Calculated properties

| Compound | Symmetry | System | Method | Remark | Enthalpy of formation [eV/atom] | lab value |
|---|---|---|---|---|---|---|
| rhombohedral RuNiGe<sub>4</sub> | R-3m, no. 166 | - | PBEsol | - | -0.16 | - |
| Rb4Fe2O5 | C2/c | - | PBE+U | - | -1.68 | - |
| hexagonal YPdAl | P-62m, no. 189 | - | PBEsol | - | -0.88 | - |
| tetragonal Nb<sub>8</sub>Ni<sub>2</sub>SnSi | P422, no. 89 | - | PBE | doubtful: it includes the strain energy of another functional's geometry | -0.13 | - |
| Zr2AgCu3 | P3m1 | - | PBEsol | - | 0.15 | - |
| hexagonal WSnS<sub>3</sub>Te | P-6m2, no. 187 | - | PBE+D3(BJ) | - | -0.44 | - |
| Pt2InSb | Pmn21 | - | r2SCAN | doubtful: it includes the strain energy of another functional's geometry | -0.49 | - |
| hexagonal HfZrN<sub>2</sub> | P-6m2, no. 187 | - | PBE | doubtful: it includes the strain energy of another functional's geometry | -1.70 | - |
| trigonal Ru<sub>3</sub>CoAl<sub>6</sub> | P3m1, no. 156 | - | SevenNet-l3i5 (machine-learned potential) | - | -0.50 | - |
| CdHgSeTe | R3m | - | TPSS | doubtful: it includes the strain energy of another functional's geometry | -0.30 | - |
| orthorhombic-II ZrO<sub>2</sub> | - | - | PBE | - | -3.28 | ZrO2 (phase not stated): formation enthalpy -1090 kJ/mol, or -3.77 eV/atom |
| hexagonal Ga<sub>2</sub>AlP<sub>3</sub> | P6<sub>3</sub>mc, no. 186 | - | PET-OMat-S (machine-learned potential) | - | -0.49 | - |
| cubic WRh | Pm-3m, no. 221 | - | PBE | - | 0.39 | - |
| trigonal LaHfTaO<sub>6</sub> | P312, no. 149 | - | PBEsol | doubtful: it includes the strain energy of another functional's geometry | -3.37 | - |
| B2 TiAl | Pm-3m | - | PBE | - | -0.27 | TiAl (P4/mmm): formation enthalpy -75 kJ/mol, or -0.39 eV/atom |
| Hf2MoTi2N5 | Imm2 | - | MACE-MPA-0 (machine-learned potential) | - | -1.48 | - |
| hexagonal Nb<sub>3</sub>AlC<sub>2</sub> | P6<sub>3</sub>/mmc, no. 194 | - | PBE | doubtful: it includes the strain energy of another functional's geometry | -0.62 | - |
| monoclinic W<sub>2</sub>Sn<sub>2</sub>S<sub>3</sub>Se<sub>5</sub> | Pm, no. 6 | - | optB88-vdW | doubtful: it includes the strain energy of another functional's geometry | -0.30 | - |
| monoclinic HfSi<sub>2</sub>GeO<sub>8</sub> | Cm, no. 8 | - | LDA | doubtful: it includes the strain energy of another functional's geometry | -2.81 | - |
| Au<sub>3</sub>Ga<sub>3</sub>S<sub>2</sub>Se<sub>4</sub> | - | ultrathin sheet | PBEsol | - | -0.18 | - |
| monoclinic HfSi<sub>3</sub>O<sub>8</sub> | C2, no. 5 | - | SevenNet-l3i5 (machine-learned potential) | - | -2.91 | - |
| orthorhombic NbAg | Cmmm, no. 65 | - | optB88-vdW | - | 0.26 | - |
| TaWMo2P4 | Amm2 | - | AM05 | - | -0.75 | - |
| HfTiGe2O8 | Cm | - | MACE-MPA-0 (machine-learned potential) | - | -2.57 | - |